Simulation summary

* TaIrSi [P21/m], Ga substituting for Si (next to 5 Ir and 4 Ta), 1 in 12: HSE (remark: doubtful: it includes the strain energy of another functional's geometry) substitution energy 1.27 eV
* Ba2Au6ZnGa [R-3m], Si substituting for Ga, 1 in 4: optB88-vdW (remark: doubtful: it includes the strain energy of another functional's geometry) substitution energy -0.02 eV